WNbSSe3 (space group P3m1) was studied in PBEsol+DMFT, where its largest lasting moment of a d shell in the paramagnet equals 0.248 μB, its largest instantaneous moment of a d shell equals 1.700 μB and its mass enhancement of the quasiparticles equals 1.145.